Relaxed structures from a DFT study of the recoil ejection of Cl from the surface of initially bare cubic TaN(100), then modified (N replaced by 3 Cl: 5.2 per nm²)

They can include metastable forms, forms that only their symmetry keeps from distorting, and reference structures, such as a clean host or a free molecule. Many lattices were held, and may come from another functional. Learned potentials proposed many of the starting structures, and made any amorphous part.

A slab (12 Cl, 28 N and 32 Ta atoms), relaxed in r2SCAN with the first 32 atoms held:
72
Lattice="8.7743 0 0 0 8.7743 0 0 0 25.1" pbc="T T F"
N 0 0 2
Ta 2.194 0 2
N 4.387 0 2
Ta 6.581 0 2
Ta 0 2.194 2
N 2.194 2.194 2
Ta 4.387 2.194 2
N 6.581 2.194 2
N 0 4.387 2
Ta 2.194 4.387 2
N 4.387 4.387 2
Ta 6.581 4.387 2
Ta 0 6.581 2
N 2.194 6.581 2
Ta 4.387 6.581 2
N 6.581 6.581 2
Ta 0 0 4.194
N 2.194 0 4.194
Ta 4.387 0 4.194
N 6.581 0 4.194
N 0 2.194 4.194
Ta 2.194 2.194 4.194
N 4.387 2.194 4.194
Ta 6.581 2.194 4.194
Ta 0 4.387 4.194
N 2.194 4.387 4.194
Ta 4.387 4.387 4.194
N 6.581 4.387 4.194
N 0 6.581 4.194
Ta 2.194 6.581 4.194
N 4.387 6.581 4.194
Ta 6.581 6.581 4.194
Cl 4.389 0 6.645
Cl 6.58 2.192 6.649
Cl 0 4.385 6.645
Cl 4.385 4.387 6.645
Cl 2.194 6.58 6.649
Cl 0 8.772 6.645
Cl 2.195 2.192 6.656
Cl 6.58 6.579 6.656
N 0.001 2.184 9.092
N 4.388 2.198 9.097
Ta 6.584 2.193 9.139
N 2.186 4.386 9.097
N 6.573 4.386 9.093
Ta 2.191 6.581 9.139
N 4.386 6.586 9.097
N 8.773 6.571 9.092
N 2.2 8.773 9.093
N 6.588 8.773 9.096
Ta 2.192 2.19 9.17
Ta 4.387 4.386 9.227
Ta 8.773 4.384 9.226
Ta 6.582 6.578 9.17
Ta 0.001 8.772 9.225
Ta 4.387 8.772 9.227
Ta 2.262 0.016 11.167
Ta 0.019 2.123 11.166
Ta 4.369 2.258 11.168
Ta 2.126 4.366 11.168
Ta 6.512 4.404 11.167
Ta 8.755 6.51 11.166
Ta 4.406 6.646 11.168
Ta 6.648 8.753 11.167
N 6.581 2.191 11.303
N 2.194 6.578 11.303
N 2.195 2.191 11.444
N 6.58 6.578 11.444
Cl 8.36 0.411 13.12
Cl 4.802 3.97 13.122
Cl 0.415 4.799 13.12
Cl 3.973 8.358 13.121
